Formula  Symmetry  Theory  Calculated band gap [eV]  observed
monoclinic Ba4Sb2Te  Cc  hybrid DFT (HSE06)  1.6  -
In2Ta3S6  P321  DFT (r2SCAN)  0.0  -
wurtzite zinc selenide  -  an optimally tuned hybrid with spin-orbit coupling  2.9  band gap 2.8 eV (wurtzite, 0 K, direct)
orthorhombic TlGaO2(OH)F·H2O  Cmc21  HSE06+D3  2.3  -
Pt3Ag2Au4  C2/m  r2SCAN+rVV10  0.0  -
orthorhombic MgSrO2  Pnma  hybrid DFT (HSE06)  4.7  -
tetragonal Si2SeS3  I41/acd  hybrid DFT (HSE06)  3.5  -
orthorhombic Sc2B3C  Cmcm  DFT (r2SCAN)  0.0  -